Calculated properties

transition-state theory on optB88-vdW//r2SCAN+rVV10 (no better than guessing on published processes) predicts that the initial uptake of tetrakis(dimethylamido)titanium with no inhibitor on Ru(0001) (clean) vs. a-Al₂O₃ (7.2 OH nm⁻²) (precursor at 10 Pa) (remark: r2SCAN+rVV10 missed its lab check on sticking probabilities; first steps on ideal surfaces, not a film's selectivity; one patch of a glass that a learned potential made; the slab has a lower form; this approach missed its lab check on selectivity; uptake on Ru(0001) may be too high) has a log10 of the uptake rate on Ru(0001) over that on Al2O3 (150 °C) of 0.0, a log10 of the uptake rate on Ru(0001) over that on Al2O3 (250 °C) of 0.0 and a log10 of the uptake rate on Ru(0001) over that on Al2O3 (350 °C) of 0.7.